At the DFT (PBEsol) level, hexagonal Li6CS (P-6m2) (remark: doubtful) shows an a-axis length of 3.970 Å, a c-axis lattice parameter of 7.172 Å, an average distance from each atom to its closest neighbor of 2.167 Å and a largest C–ligand distance in the first coordination shell of 2.525 Å.
At the DFT (PBE) level, triclinic VTiP4O14 (P1) ((001) biaxial strain, ε = +2%) shows a net magnetization of 0.1 μ_B/atom.